First-principles data

## cubic TiRhP (#216)
PET-OMAD-S (machine-learned potential) results
B0: 190 GPa

## Ba2Cu3Se2O2 (I4/mmm), (100) surface, 4.0 Å film
vdW-DF2 results
remark: doubtful: it includes the strain energy of another functional's geometry
E_surf: 0.52 J/m^2

## tetragonal PdNi4 (#139), (110) surface, 9.0 Å film
HSE06 hybrid DFT results
calculated Eg: 0.00 eV

## ZrRh3B (Pm-3m), Cu substituting for Rh, 1 in 24
BLYP results
calculated gap between the highest occupied and lowest unoccupied levels: 0.000 eV

## 9R-barium ruthenium trioxide (#166), Rb substitutional on Ba (site 1 of 2), 11.1% Rb
r2SCAN meta-GGA results
electronic DOS in a window of about ±0.4 eV centered on the Fermi energy: 0.585 states/eV per atom

## tetragonal SrCrNiP2 (#119), (100) surface, 11.4 Å film
DFT-LDA results
magnetic moment: 0.25 μ_B/atom

## HfSi2C3 (P3m1), B substituting for Si (site 3 of 4), 1 in 16
r2SCAN meta-GGA results
ΔE_sub: 3.39 eV

## orthorhombic Pt3NiCuAl7 (#38), neutral Al vacancy (site 2 of 5), 24-atom cell
r2SCAN meta-GGA results
avg. 1NN radial relaxation around the defect (+ outward, − inward): 0.042 Å
maximum host-atom displacement Δr_max: 0.084 Å